manganese silver tin selenide (Mn2AgSnSe4) (I-42m, tetragonal); MACE-MPA-0 (machine-learned potential); bulk modulus B_0 39 GPa
Ir4CoAl5 intermetallic (P4/mmm, tetragonal); DFT-PBEsol; ΔE_f -0.9 eV per atom
Ca4ZnO5 (I4); AM05 (remark: doubtful); reciprocal of the direction-averaged inverse hole effective mass 2.155 mₑ
RhCo4Ga5 intermetallic (P4/mmm, tetragonal), +1% uniaxial strain parallel to [001]; BEEF-vdW; net magnetic moment μ 0.1 μ_B/atom